Calculated properties

With optB88-vdW, we obtain for a neutral N interstitial in ScCu4Al (F-43m) (24-atom cell) a density of states within about 0.4 eV of the Fermi level of 0.326 states/eV per atom. Calculations on a 2D sheet of VTe4 (P4/nbm) (1 layer) with r2SCAN+D3(BJ) yield a mean distance to the nearest neighbour of 2.865 Å, a height between the outermost atoms of 3.306 Å and a lattice constant a of 6.273 Å.